Zr substituting for Ru in amorphous Ru46W28N26, averaged over sites
functional: DFT (r2SCAN)
remark: a learned potential made the glass
net Bader charge of Zr: 1.70 e
Zr Bader volume: 11.9 Å3
magnetic moment on Zr: 0 Bohr magnetons
nearest-neighbour distance from Zr: 2.11 angstrom

RhCl(CO)2* → RhCl(CO)* + CO* step on a mixed Al/Rh-terminated RhAl(110) slab carrying 3.0 co-adsorbed CH3CH(CH2)CH3 per nm², lateral cell area: 1.01 nm²
functional: rev-vdW-DF2
remark: this method missed its lab check on clean surfaces' barriers
activation energy from the adsorbed reactant: 0.35 eV
transition-state energy relative to the gas-phase reactant: -2.81 eV
transition-state energy relative to that on the clean surface, both referenced to the gas phase: 0.34 eV

an O vacancy holding one H in amorphous Sn-Zn oxide (Sn:Zn = 1:1), Fermi level at the conduction band minimum, against ½O2 and ½H2
functional: DFT (r2SCAN)
remark: a learned potential made the glass; not checked against measurements
site-to-site standard deviation of the formation energy in charge state +1: 0.51 eV

Ge-site-doped SiGe (F-43m) with 7.3×10²⁰ Zn atoms per cm³ (3.12% of that sublattice), ordered-alloy model without spin-orbit coupling, periodic arrangement of neutral dopant atoms, undoped bulk r2SCAN cell dimensions
functional: LAK on r²SCAN geometries
remark: the same calculation in HSE06 missed its lab check
calculated doping-induced band gap change between the host-like band edges: -0.180 eV

the reaction CH3CH2OH* → CH3CH2O* + H* on Ru(0001) precovered with 9.8 CO per nm², 1.02 nm² cell
functional: RPBE//rev-vdW-DF2
remark: the barrier may be too high, as the path starts above the reactants' lowest state; the reactant is unbound in this method, so this means little
activation energy from the adsorbed reactant: 1.24 eV

initially bare Cu(100), after adsorbing 15.8 S per nm², removal of one surface atom as Cu(g), 1.01 nm² cell
functional: rev-vdW-DF2//r²SCAN+rVV10
remark: not checked against measurements; a rebuilt layer, which a real surface needn't reach; an upper bound
energy cost of removal at the easiest site found, with any ligands abstracted from the surface: 3.72 eV

interstitial O in amorphous Ga-Zn oxide (Ga:Zn = 1:2), at a site where it rests at charge 0 as a peroxide ion, with O bonded to Ga at 1.94 Å, Ga at 1.94 Å, and O bonded to Zn at 2.05 Å, Zn at 2.06 Å, Fermi level at the conduction band minimum, against ½O2
functional: HSE06 (relaxed in HSE06)
remark: a learned potential made the glass; not checked against measurements, and a related check on crystals missed; one site in one model; a lower form exists; includes a lasting rearrangement of the glass
E_f (q = -2): -2.09 eV

a-In–Ga–Zn–O with cation ratio In:Ga:Zn = 1:3:6, Zn atom (bonded to 4 O at 1.95 to 2.04 Å), quenched sample no. 6, free of defects
functional: DFT (r2SCAN)
remark: such values missed their lab check; a learned potential made the glass
C_Q(⁶⁷Zn): 19.0 MHz
EFG tensor asymmetry: 0.49

amorphous HfO2 on an amorphous SiO2 substrate, Si atom (bonded to 1 H at 1.45 Å and 3 O at 1.63 to 1.64 Å; bonded to the added H; 0.2 Å into the amorphous SiO2 from the interface) at interstitial H (charge -1; 0.4 Å into the amorphous SiO2 from the interface) in a stack
functional: r²SCAN ΔSCF on HSE06 geometries
remark: atoms' shifts narrowly missed their lab check; one small model of the interface; includes a wider rearrangement of the stack; the frozen core made Si's shifts 12% too large in test molecules
Si 2p XPS peak shift toward higher binding energy from the average position inside the amorphous SiO2 before the defect is introduced: -1.20 eV

the reaction Mo(NH3)Cp2* → Mo(NH2)Cp2* + H* on Mo/N-terminated β-Mo2N(001)
functional: r²SCAN+rVV10//rev-vdW-DF2
remark: this method puts whole depositions too far uphill; an adsorbate's ring lies on the surface, and has nearly left its metal
surface reaction energy ΔE, each adsorbate in its own cell: -0.65 eV

Hf(NMe2)4 adsorbed on GaAs(100)-(2×2), ending in As dimers with one H each, coverage 0.78 per nm², intact
functional: ωB97M-V//r²SCAN+rVV10
remark: not checked against measurements
E_ads (negative for stable adsorption): -1.05 eV

bilayer of GaSe-type GaInSe2 (Se-In-Ga-Se from the bottom) on SnSe2 midway between AbC AbbA and AbC BccB stacking, registry given bottom first, anions in caps, strained to a shared lattice constant a
functional: DFT (LDA)
remark: not checked against measurements
energy relative to AbC AbbA stacking: 23.98 meV per unit cell
van der Waals gap (distance between facing atomic planes): 3.028 angstrom
potential step ΔV (upper minus lower vacuum): 319.2 mV

a-In–Ga–Zn–O with cation ratio In:Ga:Zn = 1:2:1, O atom (neighbours Ga at 1.83 Å (which has 5 O), Ga at 1.89 Å (5 O), In at 2.24 Å (6 O)), pristine structure from quench run 8, 1 eV line broadening, absolute energy scale set by the measured peak of ZnO
functional: LAK with a full core hole on r²SCAN geometries
remark: such values missed their lab check; a learned potential made the glass
photon energy at which the O K-edge absorption cross section first reaches 0.25 Mb: 532.28 eV
intensity-weighted mean energy of the O K-edge absorption (528–548 eV): 538.43 eV
1st peak energy in O K-XANES (of 2 peaks): 534.0 eV
O K-edge photoabsorption peak location (no. 2 of 2): 536.7 eV

indium gallium oxide (amorphous, 1 In per 5 Ga), O atom (bonded to 3 Ga; 3.64 Å from the defect) at interstitial H (charge -1; as a hydroxyl; nearest metals Ga at 2.5 Å, Ga at 2.5 Å, Ga at 2.6 Å, Ga at 2.6 Å and Ga at 3.0 Å)
functional: DFT (r2SCAN)
remark: not checked against measurements; a learned potential made the glass; metals trap two of the electrons, and in HSE06 such forms are almost never as stable as charge +1; without the cell's charged background, about 0.2 eV higher per unit of positive charge; with the core hole its sign may differ
initial-state O 1s core-level shift (CLS) from the mean O binding energy in the defect-free film: -0.27 eV
initial-state ΔBE(O 1s) vs. the same atom without the defect: 0.01 eV

diffusion of the Si self-interstitial along the coincidence interface of C54 TiSi2(001) with N-terminated wurtzite AlN(000-1), interface built from 4 and 9 surface cells respectively, rotated 0.1° relative to each other, AlN strain components 2.5% and 1.9%, shortest cell edge a and longest c
functional: RPBE
remark: the same calculation in r2SCAN missed its lab check; an idealized interface
defect formation energy at the boundary minus that of the same defect in bulk TiSi2: -2.79 eV

HfN in Fm-3m, #225, In_Hf center
functional: DFT (r2SCAN)
In Bader charge: 1.66 e
magnetic moment on the In atom: 0 Bohr magnetons
defect relaxation volume: 2.7 Å3
closest In-N contact: 2.27 angstrom